Calculated properties

At the BEEF-vdW level, a neutral N interstitial in Ti3Ta3C4Si2 in P-3m1 (48-atom cell, from the pure elements) (remark: doubtful: it includes the strain energy of another functional's geometry) shows a formation energy E_f of -0.71 eV.
At the DFT (r2SCAN) level, a Ti_Cu⁰ center in Ti₂CuAl₃ intermetallic in R3̄m (48-atom cell, from the pure elements) shows a formation energy E_f of 1.19 eV.
According to DFT-PBEsol, a neutral Au vacancy in Ag2AuSn in P4/mmm (32-atom cell, from the pure elements) has a formation energy E_f of 0.63 eV.
According to BEEF-vdW, a Hᵢ⁰ center in barium platinum arsenide (BaPt₂As₂) in I4/mmm (25-atom cell, from the pure elements) (remark: doubtful: it includes the strain energy of another functional's geometry) has a formation energy E_f of 0.12 eV.
At the DFT-PBEsol level, a V_Mo⁰ center (site 3 of 4) in W₂Mo₇Pt₃ intermetallic in Pm (24-atom cell, from the pure elements) shows a formation energy E_f of 2.66 eV.
According to DFT-PBEsol, a Sc_Pd⁰ center (site 3 of 5) in ScPd₁₄Ag intermetallic in P4/mmm (32-atom cell, from the pure elements) has a formation energy E_f of -3.37 eV.
According to DFT (r2SCAN), a V_Co⁰ center in yttrium cobalt antimonide (YCoSb₂) in P4/nmm (32-atom cell, from the pure elements) (remark: doubtful) has a formation energy E_f of -0.27 eV.
According to optPBE-vdW, a V_Li⁰ center in lithium calcium ruthenium oxide (LiCa₂RuO₆) in P2₁/c (40-atom cell, from the pure elements) (remark: doubtful: it includes the strain energy of another functional's geometry) has a formation energy E_f of 4.57 eV.
At the MACE-MPA-0 (machine-learned potential) level, a V_Zr⁰ center in zirconium tantalum nitride (Zr₄TaN₄) in I4/m (36-atom cell, from the pure elements) shows a formation energy E_f of 3.00 eV.
At the r2SCAN+rVV10 level, a V_Ir⁰ center in IrCuAl₆ intermetallic in P4/mmm (32-atom cell, from the pure elements) shows a formation energy E_f of 2.37 eV.
At the r2SCAN+D3(BJ) level, a neutral N vacancy in GaBNP in Pmc21 (32-atom cell, from the pure elements) (remark: doubtful: it includes the strain energy of another functional's geometry) shows a formation energy E_f of 2.85 eV.
At the rMS-RPBEl level, a V_C⁰ center in Ti₂CGe in R3̄m (28-atom cell, from the pure elements) (remark: doubtful: it includes the strain energy of another functional's geometry) shows a formation energy E_f of 2.81 eV.
At the DFT (r2SCAN) level, a V_N⁰ center (site 4 of 7) in Ga₆In₂N₇As in P3m1 (48-atom cell, from the pure elements) shows a formation energy E_f of 3.20 eV.
At the DFT-PBEsol level, a neutral Ga vacancy (site 1 of 6) in InGa6P2As5 in Cm (28-atom cell, from the pure elements) shows a formation energy E_f of 3.37 eV.
According to hybrid DFT (HSE06), a V_Zn⁰ center (site 1 of 2) in calcium zinc germanide (CaZnGe) in P6̄m2 (36-atom cell, from the pure elements) (remark: doubtful: it includes the strain energy of another functional's geometry) has a formation energy E_f of 1.30 eV.
According to optB88-vdW, a Pd_Ta⁰ center in TaPdCu₄ intermetallic in F4̄3m (24-atom cell, from the pure elements) (remark: doubtful: it includes the strain energy of another functional's geometry) has a formation energy E_f of -0.01 eV.
According to r2SCAN+D3(BJ), a neutral Y vacancy in Li2YBiTe4 in P2/m (32-atom cell, from the pure elements) (remark: doubtful) has a formation energy E_f of 7.04 eV.
At the hybrid DFT (HSE06) level, a V_Zn⁰ center in RuCu₃Zn₄ intermetallic in P4/mmm (32-atom cell, from the pure elements) (remark: doubtful: it includes the strain energy of another functional's geometry) shows a formation energy E_f of 1.46 eV.
At the r2SCAN+rVV10 level, a V_Sc⁰ center (site 2 of 2) in magnesium scandium oxide (Mg₃Sc₆O) in R3̄m (40-atom cell, from the pure elements) shows a formation energy E_f of 1.35 eV.
At the DFT-PBEsol level, a Sn_Te⁰ center in SnGeSeTe in Pm (32-atom cell, from the pure elements) shows a formation energy E_f of 1.19 eV.
According to HSE06+D3(BJ), a V_S⁰ center (site 2 of 3) in SnHf₂S₃Se₃ in P3m1 (63-atom cell, from the pure elements) (remark: doubtful: it includes the strain energy of another functional's geometry) has a formation energy E_f of 2.38 eV.
At the DFT (r2SCAN) level, a V_Ag⁰ center (site 5 of 5) in Ag₁₂Zn₃Al intermetallic in P4/mmm (32-atom cell, from the pure elements) shows a formation energy E_f of 0.67 eV.
At the PBEsol+D3(BJ) level, an As_In⁰ center (site 3 of 5) in indium aluminum arsenide (In₅AlAs₆) in Pm (24-atom cell, from the pure elements) (remark: doubtful: it includes the strain energy of another functional's geometry) shows a formation energy E_f of 1.55 eV.
According to hybrid DFT (HSE06), a neutral B interstitial in NiGeP3 in Cc (30-atom cell, from the pure elements) (remark: doubtful: it includes the strain energy of another functional's geometry) has a formation energy E_f of 2.22 eV.